| Crystal | Space group | System | Functional | Remark | γ_surf [J/m2] |
|---|---|---|---|---|---|
| hexagonal Ti2PBi(11-20) | P6_3/mmc, #194 | 3.6 Å thin film | PET-MAD-S 1.6 (machine-learned potential) | - | 1.11 |
| tetragonal LaAg3Al(100) | I4mm, #107 | 8.6 Å thin film | GGA-PBEsol | - | 1.03 |
| AgAsS | Pnma | (001) surface, 14.8 Å film | r²SCAN | - | 0.81 |
| tetragonal MgPd5Ag4(101) | P4/mmm, #123 | 6.2 Å thin film | HISS | doubtful: it includes the strain energy of another functional's geometry | 1.30 |
| BeZn2Se2Te | P3m1 | (11-20) surface, 9.9 Å film | GGA-PBEsol | - | 0.44 |
| orthorhombic Cs2PbBrI3(100) | Immm, #71 | 8.8 Å thin film | MS0 | doubtful: it includes the strain energy of another functional's geometry | 0.13 |
| epsilon-Ti2N(001) | P4_2/mnm, #136 | 7.5 Å thin film | LDA | doubtful: it includes the strain energy of another functional's geometry | 3.15 |
| trigonal Ni2ZnAl2(0001) | P-3m1, #164 | 4.9 Å thin film | LDA | doubtful: it includes the strain energy of another functional's geometry | 1.85 |
| monoclinic Cu2CdGeSSe3(010) | Cm, #8 | 12.0 Å thin film | AM05 | doubtful: it includes the strain energy of another functional's geometry | 0.54 |
| trigonal Y2ScN3(11-20) | P-3m1, #164 | 10.0 Å thin film | SOGGA | doubtful: it includes the strain energy of another functional's geometry | 2.33 |
| Sb2OS2 | Cmc21 | (110) surface, 7.4 Å film | GGA-PBEsol | - | 0.26 |
| RbLiSnF6 | P312 | (11-20) surface, 10.8 Å film | GGA-PBEsol | - | 0.68 |
| monoclinic RuO2(100) | C2/m, #12 | 6.9 Å thin film | GGA-PBEsol | - | 1.22 |
| trigonal LaScNi2Sn2(10-10) | P-3m1, #164 | 15.3 Å thin film | MS0 | doubtful: it includes the strain energy of another functional's geometry | 1.71 |
| tetragonal HfPdZn4(101) | P4/mmm, #123 | 11.5 Å thin film | LDA | doubtful: it includes the strain energy of another functional's geometry | 1.77 |
| tetragonal HfNbMn2(110) | P4/mmm, #123 | 4.3 Å thin film | MACE-MPA-0 (machine-learned potential) | - | 1.90 |